DFT results

compound & case & functional & shortest C–Ir bond length between adsorbate and surface [Å] & d_C–H of the adsorbed species [Å] & d_C–O of the adsorbed species [Å] & d_O–H of the adsorbed species [Å] \\
\hline
CHOH on Ir(111) with 1.9 preadsorbed MeCp ligands per nm² & cell cross-section 1.61 nm^2 & rev-vdW-DF2 & 1.90 & 1.10 & 1.32 & 1.00 \\